* the gas-phase ion-pair formation e⁻ + 1,2,4,5-C6H2F4 → C6HF4⁺ (SMILES Fc1[c]c(F)c(F)cc1F) + H⁻ + e⁻, parent molecule: 1,2,4,5-tetrafluorobenzene: r²SCAN-D4//ωB97X-D3(BJ) (remark: not checked against measurements; a ground state's spin is unsure) thermochemical threshold energy at 0 K 13.25 eV
* the gas-phase dissociative electron attachment e⁻ + SiH2I2 → SiH2I⁻ + I: ωB97M-V//ωB97X-D3(BJ) (remark: not checked against measurements) thermochemical threshold energy at 0 K 0.78 eV
* gas-phase dissociative ionization e⁻ + RhCp(CO)(N2) → RhCp(N2) + CO⁺ + 2 e⁻: PBE0-D3(BJ)//ωB97X-D3(BJ) (remark: not checked against measurements; a ground state's spin is unsure) thermochemical threshold energy at 0 K 16.24 eV
* gas-phase ion-pair formation e⁻ + c-C4F7 → c-C4F6⁺ + F⁻ + e⁻, parent molecule: heptafluorocyclobutyl radical: ωB97M-V//ωB97X-D3(BJ) (remark: not checked against measurements) thermochemical threshold energy at 0 K 9.90 eV